{"compound": "amorphous SiO2 with 4.1 OH per nm²", "system": "band of the O-H stretch of weakly hydrogen-bonded OH bonded to Si (the lower in wavenumber of 2 such; one mode per cell) at the reacting site before the step O-H* + O-MoCl4* → (O)2MoCl3* + HCl (earlier: MoCl5 binds at O-H and loses Cl as HCl), 1.5 nm² cell", "method": "r2SCAN+rVV10", "remark": "one small patch, and a learned potential made the glass", "average length of the stretching bonds [Å]": 0.972, "Cartesian interatomic force constant along the bond [eV/Å²]": 43.9, "H-bond length d(H···Cl) [Å]": 2.23}
{"compound": "Si(001)-2×1 with all other surface sites capped by H", "system": "band of the Ge-Cl stretch of Cl bonded to Ge (one mode per cell) at the reacting site after the step SiH3Cl(g) → SiH3* + Cl* (at neighbouring atoms of two dimers in one row (bare Ge and bare Ge)), in-plane cell area of 2.4 nm²", "method": "DFT (PBEsol)", "remark": "the product may have lower forms", "average length of the stretching bonds [Å]": 2.200}